Computed values

| Formula | Symmetry | System | Functional | Remark | Result |
|---|---|---|---|---|---|
| N1 Nb2 | No. 162 | F trapped at a vacancy of N, most favorable of the nonequivalent N sites, F in 6-fold Nb coordination, counting the cost of creating the vacancy, chemical potentials of F from gaseous F2 and of N from its elemental phase | r²SCAN | not checked against measurements | solution energy without ZPE correction 1.84 eV; E_sol (with ZPE) 1.86 eV |
| amorphous In-Ga-Zn oxide (In:Ga:Zn = 1:2:1) | - | Ga atom (bonded to 4 O; 3.29 Å from the defect) at interstitial H (charge +1; as a hydroxyl; nearest metals Ga at 2.4 Å, Ga at 2.4 Å, Zn at 2.6 Å, Zn at 2.7 Å and In at 2.8 Å) | r²SCAN | not checked against measurements; a learned potential made the glass; without the cell's charged background, about 0.2 eV higher per unit of positive charge; with the core hole its sign may differ | Ga 1s BE shift (initial state only) vs. mean Ga BE of the defect-free film 0.33 eV; initial-state ΔBE(Ga 1s) vs. the same atom without the defect 0.02 eV |
| (100) surface of aluminum, initially bare, with 3.1 fluorine atoms added per square nanometer | - | recoil ejection of AlF from the surface, AlF kicked as a unit along the outward surface normal, shared ligands included, 7 Al-Al and 1 F-Al surface bonds, Al 3.82 Å below the topmost atom, 1.27 nm² supercell, T = 0 K, one 5.907 eV recoil trajectory, fragment taken as the kicked atoms with whatever ligands clung to them, less any lost | r2SCAN molecular dynamics | - | KE_⊥ of the departing fragment at 10.33 fs 5.16 eV; KE_⊥ of the departing fragment at 21.96 fs 3.90 eV; KE_⊥ of the departing fragment at 37.23 fs 2.60 eV; KE_⊥ of the departing fragment at 53.97 fs 1.63 eV; KE_⊥ of the departing fragment at 76.66 fs 0.60 eV; KE_⊥ of the departing fragment at 115.89 fs 0.41 eV |
| beta-Ga2O3 | No. 12 | In–vacancy complex (In_Ga–v_Ga), charge -1, spin 1, on the Ga site with 4 O at a mean 1.84 Å and the Ga site with 6 O at a mean 2.00 Å, about Cs symmetry, nucleus: O with 4 Ga at 1.87 to 2.09 Å, 2.74 Å from the atom with the most spin, mean of 2 alike | HSE | - | p-projected spin magnetization within the atom's PAW sphere 0.021 electrons |
| 4H-SiC(1-100) with an overlayer of SiO2 | - | Si atom (bonded to 3 C at 1.94 to 1.96 Å; 0.0 Å from the defect's centre; 0.2 Å into the 4H-SiC from the interface) at a Si dangling bond (backed by three C) (charge -1; 0.2 Å into the 4H-SiC from the interface) in a stack | HSE06 ΔSCF | atoms' shifts narrowly missed their lab check; one small model of the interface; the frozen core made Si's shifts 12% too large in test molecules | Si 2p core-level shift (CLS) referenced to the average binding energy inside the 4H-SiC with the defect absent -2.39 eV |
| 4H-SiC | - | P–F complex (P_Si–F_i), 4H polytype, charge state 0, point group Cs | HSE06 at r2SCAN's lattice | further local modes may be missing | ⟨d(P–C)⟩ over 4 C neighbors of the defect P 1.833 angstrom; ⟨d(F–Si)⟩ over 3 Si neighbors of the defect F 1.871 angstrom |
| amorphous 2:1:3 indium-gallium-zinc oxide | - | O atom (bonded to 1 In and 3 Zn at 1.90 to 2.20 Å), undefected host, quenched structure no. 3 | HSE06 on r2SCAN geometries | such values missed their lab check; a learned potential made the glass | oxygen-17 quadrupolar coupling C_Q -1.96 MHz |
| (CH3)2NNH2(a) → N(CH3)2(a) + NH2(a) on Ir(111) precovered with 2.9 × 10¹⁴ PF3/cm² | - | 1.03 nm² surface supercell | r2SCAN+rVV10//rev-vdW-DF2 | the same calculation in rev-vdW-DF2 missed its lab check on clean surfaces' barriers | Ea from the adsorbed reactant 0.34 eV; ETS(covered) − ETS(clean), both relative to the gas phase -0.02 eV |
| reaction Ru(EtCp)(dmpd)* → Ru(EtCp)* + dmpd* on Ru(10-15) precovered with 5.9 O per nm² | - | 1.69 nm² cell, dmpd: 2,4-dimethylpentadienyl | rev-vdW-DF2 | this method missed its lab check on clean surfaces' barriers; the barrier may be far too high, as the path may not begin at the reactant's lowest pose; the layer rearranges into a higher form than its reference, and a lower one may exist; the search may have missed a lower arrangement of the layer | apparent activation energy relative to the gas-phase reactant -2.31 eV |
| freestanding Hf0.5Zr0.5O2 membrane with (011) faces and 8 cation layers, derived from the polar oIII polymorph (Pca2_1) | - | polar axis c, Hf and Zr in alternate planes, with 1 × (O added as a peroxide) on each face per 37 Å² cell, faces named by its polarization as cut | r2SCAN+rVV10 | not checked against measurements; the film left that phase as it relaxed, and what it became depends on the search | average metal–oxygen bond distance for O bonded to 3 cations at the positively poled surface 2.11 angstrom; mean QTAIM charge of O with 3 nearest-neighbour cations at the polarisation's positive face -1.30 e; mean bond length of peroxide O bound to 2 cations (at the polarization's positive face) 2.21 Å; mean Bader charge of peroxide O bound to 2 cations (at the polarization's positive face) -0.69 e |
| SiH3CH3* dissociation to CH3* and SiH3* on the Si-terminated CoSi2(111) surface at a precoverage of 9.9 Cl nm⁻² | - | 1.12 nm² surface supercell | RPBE//rev-vdW-DF2 | the layer has a lower arrangement that the search missed; the surface itself rearranges; may include a further rebuilding of the surface; no saddle, and the path may rise further | apparent activation energy along the proposed path, relative to the reactant in the gas phase 3.57 eV |
| hydrolytic cleavage of the gallium–nitrogen bond of the GaN model compound GaF2(H2O)-NHGa(OH)2(H2O) by H2O in an aqueous medium | - | hydrolyzed in pure water, 3 more waters included explicitly | ωB97M-V/C-PCM//B3LYP-D4 | this method missed its lab check; includes the metal's uptake of water; the metal may hold too few waters; forms with a further bridge, which can be much lower, were left out | free energy of the pre-reaction complex with respect to the isolated reactants at 25 °C -8.2 kJ/mol; relative Gibbs free energy of the Ga–N cleavage TS at 25 °C (separated reactants = 0) 32.7 kJ/mol; free energy of the product complex with respect to the isolated reactants at 25 °C -23.2 kJ/mol |
| a-InGaO (In:Ga = 1:5) | - | O atom (bonded to 1 In and 2 Ga at 1.81 to 2.14 Å), undefected host, quenched structure no. 3 | HSE06 on r2SCAN geometries | such values missed their lab check; a learned potential made the glass | oxygen-17 quadrupolar coupling C_Q 5.00 MHz |
| gas-phase formation of PtH2(CO)2 and HCl from PtHCl(CO)2 and H2 by protonolysis | - | - | transition-state theory with Eckart tunneling on PW6B95-D3(BJ)//ωB97X-D3(BJ) | the same calculation in ωB97M-V missed its lab check on rates | common logarithm of the high-pressure limiting rate coefficient in cm³ molecule⁻¹ s⁻¹ at 100 °C -30.1; common logarithm of the high-pressure limiting rate coefficient in cm³ molecule⁻¹ s⁻¹ at 200 °C -26.3; common logarithm of the high-pressure limiting rate coefficient in cm³ molecule⁻¹ s⁻¹ at 300 °C -23.8; common logarithm of the high-pressure limiting rate coefficient in cm³ molecule⁻¹ s⁻¹ at 400 °C -22.0 |
| amorphous La2Si2O7 | - | one triplet O2 molecule, at one cell's bottleneck, in a ring of 2 La, 2 Si and 4 O atoms, centred 2 Å from the nearest atom of the undisturbed glass, closest contact O to O 2.37 Å | r2SCAN+rVV10 | not checked against measurements; a learned potential made the glass; bonds of the glass change; the search can miss sites where the gas takes an electron or reacts; a lower path may be missing | activation energy of permeability (peak of the lowest-barrier path across the glass, gas-phase reference) 1.76 eV; bottleneck energy of the easiest diffusion path through the glass, relative to the most stable site 1.70 eV; zero-point energy correction to the permeation barrier 0.06 eV |
| the reaction SiH2Cl2* → SiH2Cl* + Cl* on Si-terminated IrSi(011) (axes b < a < c) precovered with 7.6 Si per nm² | - | 1.57 nm² cell | harmonic transition-state theory on r2SCAN+rVV10//rev-vdW-DF2 | the same calculation in rev-vdW-DF2 missed its lab check on clean surfaces' barriers | log10 of the forward rate coefficient in s⁻¹ at 200 °C 6.9; log10 of the forward rate coefficient in s⁻¹ at 300 °C 7.8; log10 of the forward rate coefficient in s⁻¹ at 400 °C 8.4; log10 of the reactive sticking coefficient at 300 °C -4.3 |
| substitutional Ga on one Si site 5.3 Å below the Si-terminated ZrSi2(021) surface | - | axes c < a < b | RPBE on rescaled rev-vdW-DF2 geometries | the same calculation in rev-vdW-DF2 missed its lab check on pure metals | reaction energy of Ga-for-Si substitution by GaH3 gas, with 3/2 H2(g) and solid Si as by-products -0.90 eV |
| Eu-substituted m-phase HfO2 (P21/c) with a Eu cation fraction of 6.25% and a compensating O-vacancy fraction of 1.56% | - | zero stress, one Hf30Eu2O63 special quasirandom structure (SQS) | LDA | not checked against measurements | relative energy (polar Pca2_1 phase = 0) -32.9 meV per formula unit |
| sapphire (Al2O3) | - | Hf–vacancy complex (Hf_Al–v_O), charge 0, spin 1/2, about C1 symmetry, nucleus: O with 3 Al at 1.83 to 1.96 Å and 1 Hf at 2.14 Å, 2.14 Å from the atom with the most spin | r2SCAN on HSE06 geometries | - | eQV_zz/h at the ¹⁷O nucleus 2.52 MHz; local spin population from Voronoi analysis 0.052 electrons |
| monoclinic HfO2 | - | Ca–F complex (Ca_Hf–F_i), total spin moment of 1 μB in the -2 charge state and 0 μB in the -3 charge state, with a metastable structure in the -3 charge state | DD-r2SCAN | one charge is never the lowest (negative U); such values missed their lab check | emission FWHM at 0 K for electron capture in charge state -2 0.67 eV |
| Ge | - | Ga–vacancy pair (Ga_Ge–v_Ge), at the experimental lattice parameters, charge state -1 | r²SCAN | such values missed their lab check; the ground state's spin is unsure; one k-point can split like atoms by about 0.3 eV | initial-state Ge 2p core-level binding energy shift relative to the pristine crystal for an atom 4.9 Å from the defect center -0.13 eV; initial-state chemical shift of the germanium 2p binding energy, referenced to the perfect host, for the atom with the 3rd highest value among 3 distinct kinds located 5.0 Å from the centre of the defect -0.38 eV; mean initial-state Ge 2p binding energy shift from the pristine crystal for 2 atoms at 5.0 Å from the defect centre, 2nd highest in value of 3 inequivalent sets there -0.22 eV; average Ge 2p BE shift vs. the defect-free crystal in the initial-state approximation (2 atoms 5.0 Å from the defect centre, highest-valued of 3 groups at this distance) -0.10 eV |
| CH3C(CH)O adsorbed on the (100) facet of NiAl with Al as the terminating layer | - | - | RPBE//rev-vdW-DF2 | the same calculation in rev-vdW-DF2 missed its lab check | reaction energy to form it from the gases CH4, H2O and H2 2.01 eV |
| O on N's site with added H near the interface of Si3N4 on the polar faces of GaN | - | 1.4 Å into the GaN from interface 1, the Ga face, (0001), of GaN against Si3N4 | HISS | one site in one model; its depth differs with its charge; the same calculation in HSE06 missed its lab check | thermodynamic charge transition level ε(+2/0) referenced to the GaN valence band maximum 3.12 eV |
| the reaction RhH(CO)4* → RhH(CO)3* + CO* on Rh(111) precovered with 6.0 NH per nm² | - | 1.01 nm² cell | optB88-vdW//rev-vdW-DF2 | the same calculation in rev-vdW-DF2 missed its lab check on clean surfaces' barriers; a bond is so stretched that an adsorbate may be little more than its pieces; the layer rearranges into a higher form than its reference, and a lower one may exist; an adsorbed state may be short-lived; it may split as it lands; no saddle, as the path falls straight to the products | proposed-path barrier height above the adsorbed initial state 0.01 eV |
| Os1 Si1 | No. 221 | free-standing 0.83 nm thick (110) film, 4-layer slab | PBEsol on rescaled r2SCAN geometries | not checked against measurements | per-atom excess energy E_exc vs. bulk (0 K) 0.394 eV atom⁻¹; excess energy normalized by the nominal surface area at 0 K 2.07 J m-2 |
| the aqueous cleavage of the Si-N bond of SiF3-N(SiH3)2 (a cluster model of silicon nitride) by acetic acid | - | 3 further explicit waters, etchant at 1 mol/L, an alternative to the lowest path found, associative path | ωB97M-V/SMD//B3LYP-D4 | this method missed its lab check; rough, as a constrained structure stands in for a saddle; ωB97M-V's Si-N barriers are far below those from measured etch rates | Δ‡G at 25 °C (greatest increase from the reactants or any preceding local minimum) 47.1 kJ/mol |
| Al1 N1 | - | Ga–Hf complex (Ga_Al–Hf_Al), charge 0, spin 1/2, about C1 symmetry, nucleus: Al with 4 N at 1.87 to 1.89 Å, 3.27 Å from the atom with the most spin | PBEsol on HSE06 geometries | - | quadrupole coupling constant CQ(²⁷Al) 1.32 MHz; local spin population from Voronoi analysis 0.010 electrons |
| AlSb(110) surface without adsorbates | - | reaction GaCl3(g) → GaCl2* + Cl* (dissociative adsorption; GaCl2 goes to the Sb atom and Cl to the Al atom) at two bonded surface atoms (bare Al and bare Sb), surface cell area 1.61 nm² | r2SCAN+rVV10 | this method missed its lab check on barriers; other bonds change too; the saddle may be that of another motion | reverse barrier 0.24 eV |
| (110)-oriented CuCl surface | - | ligand transfer Cl* + Ga(CH3)3 → CH3* + GaCl(CH3)2, which hands CH3 to a top Cu atom (originally bonded to 3 Cl), surface unit cell of 1.60 nm² | r2SCAN+rVV10 | this method missed its lab check on barriers; a higher saddle may lie on the way; a lower path may exist; other bonds change too; the product has a lower form; the whole slab distorted, so it may not be the real surface | effective barrier including desorption, defined as the largest rise from any state to a later state 1.44 eV |
| β-Si3N4(0001) surface terminated with 6.0 NH2 and 6.0 NH per nm² | - | band of the rock of NH2 bonded to Si (mixed with the bend of CH bonded to two C and Ru; 2 modes per cell) at the reacting site after the step N-H* + Ru(EtCp)(dmpd) → N-Ru(EtCp)* + Hdmpd (dmpd = 2,4-dimethylpentadienyl), 1.5 nm² supercell | r2SCAN+rVV10 | the product may have lower forms | relative weight of the specified vibration in the band 73 % |
| zinc-blende GeSi | F-43m | Fe on Si's site, ordered model, charge -2, 4 unpaired electrons, no free-carrier scattering | r2SCAN + T-matrix and Boltzmann transport | this method missed its lab check on dopants that give free carriers; leaves out scattering by the defect's spin or reorientation; the real, disordered material conducts heat much less well | phonon thermal conductivity at 300 K and a defect density of 1 × 10¹⁷ cm⁻³ 127 W m-1 K-1; lattice thermal conductivity at 300 K for a defect concentration of 1 × 10¹⁸ cm⁻³ 121 W m-1 K-1; 300 K lattice thermal conductivity at a defect density of 1E19 cm-3 93.9 W m-1 K-1; κL at 300 K with 1 × 10²⁰ defects/cm³ 47.1 W m-1 K-1; lattice thermal conductivity κL (300 K, 1e21 defects/cm³) 17.2 W m-1 K-1 |
| C on O's site with added H near the interface of amorphous Al2O3 on β-Ga2O3(-201) | - | 0.8 Å on the β-Ga2O3 side of interface 1 | r²SCAN | one site in one model; includes a wider rearrangement of the stack; the passivant doesn't stay bonded at the defect; an unsure charge correction; not checked against measurements | passivation reaction energy (negative if exothermic) exchanging atoms with H2 molecules (Fermi level at mid-gap of β-Ga2O3) -0.45 eV |